First-principles data

formula, system, method, mean O 1s BE from core-hole r2SCAN+U calculations [eV]
cubic spinel Fe2CoO4, element: O, "r²SCAN+U, with a core hole and no reference", 529.16